* GaN(101̄0) with every top-layer Ga capped by one OH group and every top-layer N capped by one H, recoil ejection of Ga(OH) from the surface, 12.06 eV of recoil energy imparted along the outward normal to the entire Ga(OH) moiety, attached via 3 Ga–N bonds with its Ga lying 2.15 Å beneath the topmost atom, 0.99 nm² simulation cell, 0 K, single run: r²SCAN molecular dynamics magnetic moment summed over the atomic spheres of the Ga(OH) at 139.3 fs 0.00 Bohr magnetons